Crystal, Space group, Theory, N(EF) [per eV per atom]
In4PtRh3, No. 139, r2SCAN, 0.45
Zr6NbBi2, P-62m, r2SCAN, 0.77
Nb6Mo5Ir, Immm, r2SCAN, 0.53
Sn3Au, No. 139, r2SCAN, 0.34
CuIr2Mg3, No. 65, r2SCAN, 0.22
AgCu5Pd4, No. 123, r2SCAN, 0.26
Sn3CoY, No. 65, r2SCAN, 0.55
Pt2RhGe, P4/mmm, r2SCAN, 0.57
Y2RuAlC, P4/mmm, r2SCAN, 0.45
RuNbSi, No. 62, r2SCAN, 0.69
Al8BC5, No. 166, r2SCAN, 0.22
Ca2CoIr2, Immm, r2SCAN, 0.42
Ga3Co7, No. 12, r2SCAN, 0.48
tetragonal Mo2N, -, r2SCAN, 0.67
Ru2Nd3Ge2, No. 57, r2SCAN, 0.35
ordered SrIn0.5Ga1.5, No. 69, r2SCAN, 0.41